Computed values

| Formula | Method | Calculated Eg [eV] | experiment |
|---|---|---|---|
| GaAs | DFT (r2SCAN) | 0.94 | band gap = 1.42 eV (sphalerite, 298 K) |